Calculated properties

bare W(110) as against amorphous SiO2 with 4.1 × 10¹⁴ OH/cm², initial uptake of tricarbonyl(trimethylenemethane)ruthenium after the inhibitor aniline (100 Pa; a full layer wherever it stays), precursor at 10 Pa / transition-state theory on r2SCAN+rVV10 (no better than guessing on published processes) (remark: this method missed its lab check on sticking probabilities; first steps on ideal surfaces, not a film's selectivity; one patch of a glass that a learned potential made; the limits are for a further step that takes 1 s or no time; the reference surface relaxed to a lower form; the slab has a lower form; this approach missed its lab check on selectivity; uptake on W(110) may be too high) / lower limit of log10 of the uptake-rate ratio W(110)/SiO2 at 250 °C: 7.3 / lower limit of log10 of the uptake-rate ratio W(110)/SiO2 at 350 °C: 7.0 / upper end of the range of log10(rate on W(110) / rate on SiO2) for uptake at 250 °C: 8.8 / upper end of the range of log10(rate on W(110) / rate on SiO2) for uptake at 350 °C: 10.3